DFT results

Ba4PI4Br in C2/m, No. 12, +1.6% (100) biaxial strain by r²SCAN → low-frequency dielectric constant 9.0
NaBiTe2 in R-3m, No. 166 by PBEsol (remark: doubtful: it relaxed to a cell whose proportions differ from the given one's by over 8%) → volume 32.0 A^3/atom